Compound & Symmetry & Functional & Remark & Bulk modulus K [GPa] \\
\hline
monoclinic Mg2 Pb4 S3 Se3 & Cm & MACE-MPA-0 (machine-learned potential) & - & 51 \\
trigonal As1 Ga1 In5 P5 & P3m1 & GFN1-xTB (tight binding) & - & 66 \\
triclinic Al1 I8 In1 Y2 & P$\bar{1}$ & rVV10 & - & 14 \\
Zn5S4Se & Cm & SevenNet-0 (machine-learned potential) & - & 68 \\
tetragonal Al1 Ga2 In3 P6 & P$\bar{4}$m2 & GFN1-xTB (tight binding) & - & 72 \\
Ti3Pt2Ga & P4/mmm & GGA-PBEsol & - & 180 \\
rhombohedral Ba1 Bi2 O6 Pd1 & R3 & GGA-PBEsol & - & 75 \\
tetragonal Au1 Ga1 Te2 & I$\bar{4}$2d & PET-OMat-S+D3(BJ) (machine-learned potential) & - & 53 \\
cubic Pt1 V6 Zn1 & Pm$\bar{3}$ & MACE-MPA-0 (machine-learned potential) & - & 155 \\
tetragonal iron(III) arsenate & I4$_{1}$md & PET-OMat-S (machine-learned potential) & - & 93 \\
cubic Ca1 H6 Ir1 Rb1 & F$\bar{4}$3m & DFT-LDA & - & 42 \\
PdPtAgGa & I4/mmm & GGA-PBEsol & - & 174 \\
Ni2CuAl & P4/mmm & MACE-MPA-0 (machine-learned potential) & - & 171 \\
trigonal Cd3 Se2 Te2 Zn1 & P3m1 & vdW-DF2 & - & 34 \\
tetragonal Cu1 In1 Ni2 & P4/mmm & HSE12s & - & 141 \\
rhombohedral Ge1 O1 Ti2 & R3m & MACE-MPA-0 (machine-learned potential) & doubtful: it relaxed to a cell whose proportions differ from the given one's by over 8% & 208 \\